bare Pt(111) slab, Cl atom (bonded to 3 Pt of the surface) of the adsorbed product of the step HfCl4 → HfCl3* + Cl*, coverage 0.94 per nm²
functional: PBEsol ΔSCF on r2SCAN+rVV10 geometries
remark: its lab check passed, but had no case like this; the program warned about the relaxation's electronic state; the product may have lower forms
EB(Cl 2p3/2) (EF = 0, calibrated to one experimental line): 198.61 eV

polar orthorhombic (Pca21) Hf0.5Zr0.5O2 with Sc on 6.25% of the cation sites, compensating vacancies on 1.56% of the O sites and uncompensated vacancies on 3.12% of the O sites, stress-free, one quasi-random Hf15Zr15Sc2O61 cell, single domain, axis 1 the long one and 3 along the polarization as counted from fluorite
functional: PBEsol
remark: not checked against measurements
piezoelectric tensor component d33: -3.3 pm/V
piezoelectric tensor component d31: -1.6 pm/V
piezoelectric tensor component d32: -2.2 pm/V
piezoelectric tensor component d15: -2.4 pm/V
piezoelectric tensor component d24: 8.6 pm/V
clamped-film piezoelectric coefficient d33,f along c: -4.55 pm/V

capture of a free electron by vapor-phase AlCl3(OH2) with dissociation to AlCl3⁻ + H2O
functional: B2GP-PLYP-D3(BJ)//ωB97X-D3(BJ)
remark: not checked against measurements
thermochemical threshold at 0 K: -0.21 eV

low-density amorphous structure of InGaZnO4 at 5.24 grams per cubic centimetre, O atom (bonded to 1 In and 2 Ga; 3.87 Å from the defect) at interstitial H (charge -1; as a hydroxyl; nearest metals Zn at 2.5 Å, In at 2.7 Å, In at 2.7 Å, Zn at 3.1 Å and In at 3.3 Å)
functional: r²SCAN
remark: such values missed their lab check; a learned potential made the glass; it may ionize in a larger cell; metals trap two of the electrons, and in HSE06 such forms are almost never as stable as charge +1; includes a lasting rearrangement of the glass
¹⁷O QCC (C_Q): 4.88 MHz
asymmetry parameter η of the electric field gradient tensor: 0.72

gaseous Zr(SMe)4, name: tetrakis(methanethiolato)zirconium
functional: ωB97X-D3(BJ)
q_Hirshfeld(Zr): 0.42 e
Hirshfeld charge on each methanethiolato ligand: -0.10 e

the gas-phase ion-pair formation e⁻ + HfF2(OH)2 → HfF2(OH)⁺ + OH⁻ + e⁻
functional: ωB97M-V//ωB97X-D3(BJ)
remark: not checked against measurements
thermochemical threshold at 0 K: 11.46 eV

isolated Mo adatom on Cu(110)
functional: transition-state theory on RPBE with r2SCAN+rVV10's prefactor
remark: the same calculation in r2SCAN+rVV10 missed its lab check on barriers; the adatom is metastable, as it's lower once it enters or rearranges the surface; functionals disagree on its spin; the prefactor is assumed, and may be tenfold off; only a scale, as the barrier is under 3 kT
rate constant kex(400 °C) per path for exchange with a surface atom: 9.7e+10 s⁻¹

free-standing HfO2 slab (parent phase: polar orthorhombic Pca21, orientation: (010), cation layers: 6), polar axis c, with 1 HF taken up on each face per 26 Å² cell
functional: r2SCAN+rVV10
remark: not checked against measurements
normalised mid-film polar displacement δ/δ_bulk along the bulk displacement direction: 108 %
absolute in-plane polar displacement of the cations with respect to the anions at mid-film: 0.310 Å
mid-film cation–anion polar displacement (out-of-plane magnitude): 0.000 Å

gaseous SiCl2(OMe), name: dichloro(methoxo)silicon
functional: ωB97M-V//ωB97X-D3(BJ)
Si-centred 3p character of the orbital holding the additional electron in the structurally relaxed anion: 33 %
Si-centred 3s character of the orbital holding the additional electron in the structurally relaxed anion: 33 %
Cl-centred 3p character of the orbital holding the additional electron in the structurally relaxed anion: 27 %
r.m.s. radius of the attached electron's orbital in the geometry-optimised anion: 1.9 Å

hydroxylated α-quartz SiO2(0001) (9.7 geminal silanols/nm²), etch step (*O)2Si(OH)2 + H2O(g) + NH3(g) → (*O)Si(OH)3 + *OH + NH3(g) (H2O breaking the Si-O back bond, with NH3 as the proton's relay), 1.44 nm² cell
functional: HSE06-D3(BJ)//r2SCAN+rVV10 with a ωB97M-V cluster correction
remark: not checked against measurements; a better way to the gas may need less
desorption energy E_des of the volatile product: 0.39 eV

zinc-blende ZnS (space group F-43m, no. 216), V(Zn), in its lowest form at each charge
functional: DD-r2SCAN
remark: not checked against measurements
(0/2−) transition level above the valence band: 1.09 eV
pressure coefficient of the energy separation from the VBM up to the (0/-2) level: -29 meV/GPa
pressure dependence of the (0/-2) level depth below EC, d(EC − ET)/dP: 90 meV/GPa

the transition state of the gas-phase ligand exchange MoH2Cp2 + AlI3 → MoHCp2I + AlHI2, singlet path
functional: ωB97X-D3(BJ)
interatomic distance R(Mo-H) of the cleaving bond: 2.44 Å
MBO of the breaking Mo–H bond: 0.17
interatomic distance R(Al-I) of the cleaving bond: 2.54 Å
MBO of the breaking Al–I bond: 0.87
incipient Mo–I bond distance: 3.37 Å
Mo–I Mayer bond order (forming bond): 0.34

bare β-Ga2O3(010), ligand transfer O* + MoF6 → O-MoF5* + F*, which hands F to a top Ga atom (originally bonded to 3 O), 1.37 nm² cell
functional: RPBE//r2SCAN+rVV10
remark: not checked against measurements; other bonds change too; the surface is metastable, as it has a lower form
E_rxn at the lowest-energy site found, separated reactants → product: -1.46 eV

W(110) (clean surface), full inhibitor layer of pyridine (bound by pyridine → C5H4N* + ½ H2), 1.48 nm² cell, 4.7 molecules per nm²
functional: r2SCAN+rVV10
work function (WF): 2.75 eV

scission of surface-bound Ni(CH2CHCH2)(CH2CHCH) into surface-bound Ni(CH2CHCH2) and CH2CHCH on the Al/Ni termination of NiAl(110)
functional: RPBE//rev-vdW-DF2
remark: this method puts whole depositions too far uphill
reaction energy at infinite separation of the adsorbed species: 0.22 eV

CH2C(N)NH2(a) → CH2C(N)NH(a) + H(a) on NiSi(111)-Ni/Si
functional: harmonic transition-state theory on RPBE//rev-vdW-DF2
remark: the surface itself rearranges
log10 k_fwd (s⁻¹) at 200 °C: 0.5
log10 k_fwd (s⁻¹) at 300 °C: 2.5
log10 k_fwd (s⁻¹) at 400 °C: 4.0
log10 of the reverse rate constant in s⁻¹ at 300 °C, per site at unit coverages: 0.1

Si (silicon), nearest-neighbor Zn(Si)–Cu(i) pair, charge 0, spin 1/2, about Cs symmetry, nucleus: Cu with 1 Zn at 2.32 Å and 7 Si at 2.52 to 2.89 Å, part of the defect, 2.53 Å from the atom with the most spin
functional: HSE06
remark: transition-metal guests' couplings missed their lab check; much of the isotropic part may be the PAW potential's error; the orbital term is left out, and may be large
isotropic hyperfine coupling constant a_iso for ⁶³Cu: -95.1 MHz

an O vacancy with added N near the interface of orthorhombic Hf0.5Zr0.5O2(100) on amorphous SiO2, 0.3 Å into the orthorhombic Hf0.5Zr0.5O2 from interface 1
functional: HSE06
remark: one site in one model; shallow levels aren't counted; the passivant doesn't stay bonded at the defect; includes a wider rearrangement of the stack
favored charge state at EF = EV of orthorhombic Hf0.5Zr0.5O2: 4 e
stable charge q for EF at the CBM of orthorhombic Hf0.5Zr0.5O2: -1 e

polar orthorhombic (Pca21) ZrO2 with Gd on 6.25% of the cation sites and compensating vacancies on 1.56% of the O sites, (001) film at -1% biaxial strain, one quasi-random Zr30Gd2O63 cell
functional: r²SCAN
remark: not checked against measurements
a: 5.239 Å
unit-cell parameter b: 5.048 Å
c-axis lattice constant: 5.172 Å

NH2/NH-terminated amorphous Si3N4 (4.3 NH2/nm², 4.3 NH/nm²), reaction [C5H7O2]* + Hf(OtBu)4 → OtBu* + [C5H7O2]Hf(OtBu)3 (Hf(OtBu)4 = tetrakis(tert-butoxo)hafnium) at a full inhibitor layer of acetylacetone (enol) (bound by Hacac + NH2* → C5H7O2* + NH3; 3.4 per nm²), 1.16 nm² cell, gas at 10 Pa
functional: transition-state theory on r2SCAN+rVV10
remark: not checked against measurements; crowded by its periodic images; from a constrained structure, not a true saddle; its edge-sharing tetrahedra may be unusually reactive; one patch of a glass that a learned potential made; the final products' energy is unknown; the slab has a lower form; with estimated vibrations
common logarithm of the net per-site reaction rate in s⁻¹ at 150 °C, competition from other reactions ignored: -79.8
common logarithm of the net per-site reaction rate in s⁻¹ at 250 °C, competition from other reactions ignored: -65.9
common logarithm of the net per-site reaction rate in s⁻¹ at 350 °C, competition from other reactions ignored: -56.4

N-doped amorphous In-Ga-O (one N_O, In:Ga = 1:2), at an O site originally bonded to Ga at 1.86 Å, Ga at 1.87 Å, Ga at 2.06 Å
functional: r²SCAN
remark: a learned potential made the glass; not checked against measurements, and a related check on crystals missed; a single hole may be bound too weakly; one site in one model
(+/0) donor level below the conduction band: 1.15 eV
(0/−) acceptor level below the conduction band: 0.70 eV
(+/0) donor level above the valence band: 0.62 eV
(0/−) acceptor level above the valence band: 1.07 eV

gas-phase reaction AlMeCl2 + NH3 → AlCl2(NH2) + CH4
functional: ωB97M(2)//PBE0-D3(BJ)
remark: not checked against measurements
molar enthalpy of reaction, Δ_rH_m, at 298 K: -88.0 kJ mol⁻¹

gaseous In(iPr)3⁺, doublet, cation of: triisopropylindium
functional: ωB97X-D3(BJ)
distance from the In centre to the nearest ligand C atom: 2.126 Å
maximum In–C distance (central atom to ligand): 2.514 Å
smallest C–In–C valence angle: 98 °
maximum C-In-C angle: 161 °

zinc-blende GaAs (space group F-43m), Pt on Ga's site
functional: r2SCAN with HSE06 band edges
zero-phonon line for hole capture in charge state -1: 0.76 eV